1. amorphous InGaZnO₄ with an O vacancy, number of atoms: 168, sample index: 7: HISS + transition-state theory with r²SCAN prefactors (remark: a learned potential made the glass; not checked against measurements; corrected for the glass's own relaxation) log10 of the defect's diffusivity in cm²/s (at 100 °C, Fermi level at the conduction band minimum, with trapping at charge 0) -25.0, log10 of the defect's diffusivity in cm²/s (at 200 °C, Fermi level at the conduction band minimum, with trapping at charge 0) -19.9, log10 of the defect's diffusivity in cm²/s (at 300 °C, Fermi level at the conduction band minimum, with trapping at charge 0) -16.6, log10 of the defect's diffusivity in cm²/s (at 400 °C, Fermi level at the conduction band minimum, with trapping at charge 0) -14.2
2. interstitial hydrogen in amorphous gallium zinc oxide (Ga:Zn = 1:2), number of atoms: 156, sample index: 7: HSE06 + transition-state theory with r²SCAN prefactors (remark: a learned potential made the glass; the activation energy is too high, to judge by measurements) log10 of the defect's diffusivity in cm²/s (charge +1, at 100 °C) -20.6, log10 of the defect's diffusivity in cm²/s (charge +1, at 200 °C) -16.5, log10 of the defect's diffusivity in cm²/s (charge +1, at 300 °C) -13.8, log10 of the defect's diffusivity in cm²/s (charge +1, at 400 °C) -12.0
3. interstitial hydrogen in amorphous indium gallium oxide (In:Ga = 1:5), number of atoms: 180, sample index: 8: HSE06 + transition-state theory with r²SCAN prefactors (remark: a learned potential made the glass; the activation energy is too high, to judge by measurements) log10 of the defect's diffusivity in cm²/s (at 100 °C, Fermi level at the conduction band minimum, with trapping at charge -1) -18.3, log10 of the defect's diffusivity in cm²/s (at 200 °C, Fermi level at the conduction band minimum, with trapping at charge -1) -14.5, log10 of the defect's diffusivity in cm²/s (at 300 °C, Fermi level at the conduction band minimum, with trapping at charge -1) -12.1, log10 of the defect's diffusivity in cm²/s (at 400 °C, Fermi level at the conduction band minimum, with trapping at charge -1) -10.5